Computed values

DFT (r2SCAN) predicts that LaGaAsBi [C222$_{1}$, orthorhombic] (under an applied pressure of 2 GPa) has a lattice constant a of 4.267 Å, a lattice constant b of 22.67 Å, a lattice constant c of 4.292 Å, a density of 7.880 g/cm³, a mean distance to the nearest neighbour of 2.852 Å and a shortest distance from La to its first shell of neighbours of 3.192 Å.